compound & space group & theory & remark & result \\
\hline
CaV$_{2}$PdO$_{8}$ & P$\bar{3}$ & PBEsol & - & bulk modulus 39 GPa \\
Si$_{2}$SeS$_{3}$ & C2 & PBEsol & - & mean electron effective mass 0.48 electron masses \\
Ca$_{10}$CuAg & I4/mmm & PET-OMAD-S (machine-learned potential) & - & transverse speed of sound in a polycrystal 2.184 km/s; elastic Debye temperature 223.0 K \\
KNaAg$_{2}$Te$_{2}$ & P$\bar{3}$m1 & LDA & doubtful: the gap is so narrow that the bands may be inverted & mean electron effective mass 0.04 electron masses \\